{"formula": "lithium beryllium phosphate", "sg": "R3", "case": "(21-31)-oriented surface", "xc": "DFT-r2SCAN", "surface energy per unit area [J m-2]": 1.06}
{"formula": "BaN18Ti18", "sg": "P4/mmm", "case": "(001)-oriented surface, different surface termination", "xc": "DFT-r2SCAN", "surface energy per unit area [J m-2]": 0.46}
{"formula": "Li3GaBi2", "sg": "Ibam", "case": "(121) surface", "xc": "r2SCAN+rVV10", "surface energy per unit area [J m-2]": 0.37}
{"formula": "copper disulfide", "sg": "C2/m", "case": "(100)-oriented surface", "xc": "DFT-r2SCAN", "surface energy per unit area [J m-2]": 0.19}